First-principles data

| Compound | Space group | Case | Theory | Remark | Defect formation energy E^f for a mid-gap Fermi level [eV] |
|---|---|---|---|---|---|
| Al₂CS | No. 122 | interstitial hydrogen atom, under the most favorable growth conditions for the defect | r2SCAN with HSE06 band edges | - | 0.93 |
| Ba₂Si₅N₈ | No. 31 | nickel atom occupying a silicon lattice site, Wyckoff site 4b, x = 0.25, y = 0.66, z = 0.19, growth conditions minimizing the defect formation energy | r2SCAN with HSE06 band edges | further charges may be stable | 2.91 |
| bismuthinite (bismuth sulfide) | No. 62 | bismuth self-interstitial, under the most favorable growth conditions for the defect | r2SCAN+rVV10 with HSE06 band edges | - | 1.00 |
| pyrite platinum diphosphide | - | sulfur atom occupying a phosphorus lattice site, under the most favorable growth conditions for the defect | r2SCAN with HSE06 band edges | further charges may be stable | 0.30 |
| ordered Sr₀.₂Ca₀.₈O | No. 12 | lanthanum atom occupying a calcium lattice site, 4i, frac. coords. 0.4 0 0.6, growth conditions minimizing the defect's E_form | r2SCAN with HSE06 band edges | further charges may be stable | -1.22 |
| IrSbAs | No. 14 | phosphorus atom occupying an arsenic lattice site, under the most favorable growth conditions for the defect | r2SCAN with HSE06 band edges | - | 0.11 |
| Zn4B6O13 | I-43m | B vacancy, in the growth that favours it most | r2SCAN with HSE06 band edges | - | 5.80 |
| RbZn₄(BO₃)₃ | No. 13 | aluminum atom occupying a zinc lattice site, Wyckoff position 4g (0.21, 0.33, 0.56), chemical potential limit giving the lowest defect formation energy | r2SCAN with HSE06 band edges | - | -0.16 |
| Cu₂ZnSiTe₂S₂ | No. 5 | lithium atom occupying a zinc lattice site, under the most favorable growth conditions for the defect | r2SCAN with HSE06 band edges | - | -0.03 |
| ordered Hg₀.₂₅Cd₀.₇₅Te | No. 121 | cadmium on the mercury site, under the most favorable growth conditions for the defect | r2SCAN+rVV10 with HSE06 band edges | - | -0.02 |
| La₃SbS₆ | No. 36 | lanthanum self-interstitial, under the most favorable growth conditions for the defect | r2SCAN+rVV10 with HSE06 band edges | further charges may be stable | 2.79 |
| CuZn₂AlSe₄ | No. 121 | zinc on the copper site, under the most favorable growth conditions for the defect | r2SCAN with HSE06 band edges | - | 0.45 |
| ordered GaSb₀.₁₂₅As₀.₈₇₅ | No. 216 | carbon atom occupying an arsenic lattice site, Wyckoff position 24g (0.0, 0.25, 0.25), chemical potential limit giving the lowest defect formation energy | r2SCAN with HSE06 band edges | - | 1.69 |
| ordered Mg₀.₅Cd₀.₅Te | No. 8 | lithium atom occupying a cadmium lattice site, Wyck. 2a, frac. coords. 0.5 0 0.5, most defect-favoring growth limit | r2SCAN+rVV10 with HSE06 band edges | further charges may be stable | 0.21 |
| PtSnTe | No. 29 | tellurium vacancy, under the most favorable growth conditions for the defect | r2SCAN with HSE06 band edges | - | 1.77 |
| Ba₂LaBiO₆ | No. 12 | oxygen vacancy, 4i, frac. coords. 0.27 0 0.19, growth conditions minimizing the defect's E_form | r2SCAN with HSE06 band edges | further charges may be stable | 0.48 |